Simulation summary

We ran r2SCAN meta-GGA on an O atom (bonded to 1 Ga and 2 Zn; 3.35 Å from the defect) at an O vacancy (charge 0; the missing O was bonded to 1 In, 1 Ga and 1 Zn; nearest metals Ga at 1.7 Å, Zn at 1.8 Å, In at 2.4 Å, Zn at 3.2 Å and In at 3.4 Å) in InGaZnO$_4$ (amorphous) (remark: not checked against measurements; a learned potential made the glass; with the core hole its sign may differ) and found that its O 1s BE shift (initial state only) vs. mean O BE of the defect-free film is -0.28 eV and its initial-state chemical shift of the O 1s XPS binding energy from the same atom's defect-free value is -0.07 eV.

We ran PBEsol on r2SCAN+rVV10 geometries on Si in place of Hf at the 180° domain wall on (010) in polar orthorhombic (Pca21) HfO2 (with the tetragonal pattern kept and the polar layers in register, at -1% biaxial strain across the polar axis, charge 0, defect at (0, 0, 0) of the non-polar parent's cell, one defect per 53 Å² of wall, wall moving with oxygen staying in its cation tetrahedron) (remark: not checked against measurements; the wall slides freely from some places) and found that its maximum cumulative energy rise as the domain wall passes the defect, easier direction is 0.885 eV and its maximum cumulative energy rise as the domain wall passes the defect, harder direction is 0.887 eV.

We ran ωB97X-D3(BJ) on gaseous TeS2 (name: tellurium disulfide) and found that its zero-point energy is 0.068 eV.

We ran r2SCAN+rVV10 on a parallel WSe$_2$ bilayer at 50% of the in-plane displacement from AbA BcB to AbA CaC (compressed along the stacking direction at 8 GPa, stacking written bottom first, anions in caps) (remark: not checked against measurements) and found that its GSFE (enthalpy) w.r.t. AbA BcB stacking is 59.80 meV per unit cell and its interlayer separation measured between the facing planes of atoms is 2.830 Å.

We ran LAK on r2SCAN geometries on an O atom (bonded to 2 Ga and 2 Zn; to 2 Ga and 1 Zn without the defect; 2.70 Å from the defect) at interstitial H (charge -1; as H on metal; nearest metals Zn at 1.6 Å, Zn at 1.8 Å, Ga at 2.8 Å, Ga at 2.9 Å and Ga at 3.1 Å) in non-crystalline Ga-Zn oxide of metal composition Ga:Zn = 1:2 (remark: such values missed their lab check; a learned potential made the glass; usually not the lowest form at this charge) and found that its ¹⁷O QCC (C_Q) is 3.86 MHz.

We ran HSE06 hybrid DFT on the point defect Fe$_\text{Si}$ in Si (charge 0, spin 2, about Cs symmetry, nucleus: Si with 3 Si at 2.34 to 2.35 Å and 1 Fe at 2.39 Å, 2.39 Å from the atom with the most spin) (remark: the isotropic part lacks core polarization) and found that its ²⁹Si A-tensor principal component of least magnitude is -7.68 MHz, its ²⁹Si hyperfine parameter A$_2$ (principal values ordered by magnitude) is -8.24 MHz and its largest-magnitude principal component of A(²⁹Si) is -19.6 MHz.

When a surface O atom (bonded to Si, and to Hf of the adsorbate; 0.3 Å below the adsorbate-free surface's top heavy atom) beside the adsorbed product of the step O-Hf(NEtMe)3* + H2 → O-HfH(NEtMe)2* + HNEtMe (earlier: Hf(NEtMe)4 binds at O-H and loses NEtMe as HNEtMe) on α-cristobalite SiO2(101) with 4.9 single silanols per nm² (coverage 0.61 per nm²) is calculated with r2SCAN on r2SCAN+rVV10 geometries (remark: the product may have lower forms), the ground-state Bader charge of O is -1.48 e and the Bader atomic charge q(O) in the core-hole final state, hole charge counted is -0.84 e.

When transition state 3 in the aqueous-phase Ti–O scission of the TiO$_2$ model cluster Ti(OH)$_3$-OTi(OH)$_3$ by HF (3 further explicit waters, etchant at 1 mol/L, a path on which the metal first binds the new group; at this point: Ti-O breaks) is calculated with ωB97M-V/SMD//B3LYP-D4, the Wiberg bond index of the Ti–O bond to the leaving group is 0.09, the IAO charge on the central Ti atom is 1.56 e and the leaving-oxygen IAO charge is -0.77 e.